| compound | symmetry | case | functional | remark | result | experiment |
|---|---|---|---|---|---|---|
| rhombohedral Cd$_3$HgSeTe$_3$ | R3m, rhombohedral | - | Stillinger-Weber (force field) | - | volume 32.3 A^3/atom | - |
| tetragonal Ti$_2$HfVGe$_2$ | P-4m2, tetragonal | - | DFT-PBEsol | - | c$_{33}$ 301.3 GPa; c$_{44}$ 69.15 GPa; Poisson's ratio (Hill) 0.372 | - |
| CsIrTe2 | P63/mmc | - | MACE-MPA-0+D3(BJ) (machine-learned potential) | - | volume 30.0 A^3/atom | - |
| tetragonal Zn$_2$SSe | P-4m2, tetragonal | (001)-plane biaxial strain: +0.8% | DFT-r2SCAN | - | out-of-plane strain ε$_⊥$ for the (001) orientation -0.961 % | - |
| Zr3AuAl3Si2 | P-62m | - | DFT-HSE06 | - | c$_{33}$ 208.3 GPa; c$_{44}$ 90.80 GPa; Poisson's ratio (Hill) 0.333; speed of sound (longitudinal, polycrystalline) 5.647 km/s; S-wave velocity of the polycrystalline material 2.826 km/s; θ$_D$ from the mean sound velocity 365.0 K | - |
| trigonal InAl$_2$As$_2$Bi | P3m1, trigonal | - | PBEsol+D3 | - | c$_{44}$ 23.42 GPa; Poisson's ratio (Hill) 0.299; speed of sound (longitudinal, polycrystalline) 4.178 km/s; S-wave velocity of the polycrystalline material 2.236 km/s; θ$_D$ from the mean sound velocity 246.9 K | - |
| orthorhombic In$_2$Se | Cmcm, orthorhombic | using the In$_2$Te cell parameters | optB86b-vdW | - | DOS within ~0.2 eV of E$_F$ 0.329 states/eV per atom | - |
| NaCd2GaO4 | I-42m | - | DFT-PBEsol | - | ΔH$_f$ -1.47 eV per atom | - |
| CoNi3 | R-3m | +2.4% biaxial strain in the (0001) plane, other dimensions held | DFT-r2SCAN | - | DOS within ~0.2 eV of E$_F$ 1.149 states/eV per atom; average Fermi velocity 3.238 10⁵ m/s; spin polarization near E$_F$ -75.35 %; largest on-site spin moment 1.986 μB; strain energy per atom 19.90 meV atom⁻¹; mean biaxial stress (tension positive) 11.44 GPa | unstrained CoNi3 (Fm-3m): ordered moment = 1.9 μB (for Co, neutron diffraction) |
| tetragonal Nb$_3$WAl$_2$ | P4/mmm, tetragonal | - | DFT-HSE06 | - | DOS within ~0.4 eV of E$_F$ 0.572 states/eV per atom; highest zone-center phonon frequency of the computed cell 334.5 1/cm | - |
| cubic MgHfPd$_2$ | Fm-3m, cubic | - | DFT-PBEsol | - | DOS within ~0.2 eV of E$_F$ 0.580 states/eV per atom; average Fermi velocity 5.961 10⁵ m/s; Drude plasma energy ħω_p averaged over directions 5.947 eV; direction-averaged resistivity scaling figure of merit (ρ$_{0λ}$) 8.904 10⁻¹⁶ Ω m² | - |
| NbWMoO9 | P3m1 | - | vdW-DF2 | - | DOS within ~0.4 eV of E$_F$ 0.415 states/eV per atom; largest on-site spin moment 0.002 μB | - |
| VS2 | R-3m | - | rVV10 | - | net magnetic moment μ 0.17 Bohr magnetons per atom | - |
| rhombohedral TiNb$_2$B$_6$ | R-3m, rhombohedral | - | DFT-HSE06 | - | c$_{33}$ 503.1 GPa; c$_{44}$ 266.4 GPa; Poisson's ratio (Hill) 0.167; speed of sound (longitudinal, polycrystalline) 10.15 km/s; S-wave velocity of the polycrystalline material 6.417 km/s; θ$_D$ from the mean sound velocity 1015 K | - |
| tetragonal NiPtAl$_2$ | P4/mmm, tetragonal | uniaxial ε_[001] = +1.6%, ε$_⊥$ = 0 | SevenNet-l3i5 (machine-learned potential) | doubtful: it relaxed to a cell whose proportions differ from the given one's by over 8% | strain energy per atom 2.351 meV atom⁻¹; applied uniaxial stress (σ > 0 for tension) 3.465 GPa | - |
| rhombohedral Sc$_4$YAl$_3$N$_8$ | R3m, rhombohedral | - | PET-MAD-S 1.6 (machine-learned potential) | - | bulk modulus K 210 GPa | - |